compound, symmetry, case, method, remark, result
Co2Pt7, Fmmm, -, r2SCAN+rVV10, -, magnetic moment 0.7 μB/atom
CaLa2SbN, P4/mmm, "neutral vacancy on the Ca sublattice, 30-atom supercell, referenced to the pure elements", HSE06, doubtful: it includes the strain energy of another functional's geometry, formation energy -0.2 eV
MgYRh, Pnma, "(001) surface, 12.7 Å film", optB88-vdW, -, work function 3.3 eV
SrZn5, P6/mmm, "Al substituting for Zn (6-fold site), 1 in 30", r2SCAN+SOC, -, density of states within about 0.4 eV of the Fermi level 0.346 states/eV per atom
NiAs-type CoSb, P63/mmc, "Sn replacing Sb, 1 of 16 replaced", r2SCAN+SOC, doubtful: it includes the strain energy of another functional's geometry, substitution energy 0.2 eV
GaCl, C2/m, -, rVV10, -, lattice constant a 9.013 Å; lattice constant b 4.737 Å; lattice constant c 5.814 Å
ScPtGa (010) surface, Pnma, 6.5-Å-thick slab, r2SCAN, -, work function 4.3 eV
Cd2Hg4STe5, P3m1, "neutral S-on-Te antisite (site 5 of 5), 36-atom supercell, referenced to the pure elements", PBEsol, -, formation energy 0.1 eV
Cu14AlSn, Amm2, "neutral B interstitial, 48-atom cell, from the pure elements", PBEsol, -, formation energy 1.6 eV
Zr2Co2Sn, Cmmm, -, LDA, doubtful: it includes the strain energy of another functional's geometry, formation energy -0.5 eV/atom
IrPt8 (001) surface, I4/mmm, 5.8-Å-thick slab, PET-MAD-S 1.6 (machine-learned potential), -, surface energy 2.0 J/m2
ScPt2, Fddd, "Zn replacing Pt (next to 6 Pt and 6 Sc), 1 of 16 replaced", optB88-vdW, doubtful: it includes the strain energy of another functional's geometry, substitution energy 0.9 eV